First-principles data

Q: What does LDA give for Mg3Ag5 (P-4m2)?
A: The bulk modulus B is 95 GPa.

Q: What does r²SCAN+rVV10 give for AsI6Sb (#146)?
A: The bulk modulus B is 13 GPa.

Task: estimate the r²SCAN result for BIrPd2 (#62).
Answer: bulk modulus B 232 GPa

Task: estimate the r²SCAN result for NiTe6Zr3 (#162).
Answer: bulk modulus B 48 GPa

Q: What does r²SCAN give for Co2HfSi2 (#129)?
A: The bulk modulus B is 208 GPa.

Q: What does r²SCAN give for IrO3 (#204)?
A: The bulk modulus B is 120 GPa.

Q: What does r²SCAN give for CuKSe3Zr (#63)?
A: The bulk modulus B is 37 GPa.

Q: What does r²SCAN give for As3Ba2V (#62)?
A: The bulk modulus B is 38 GPa.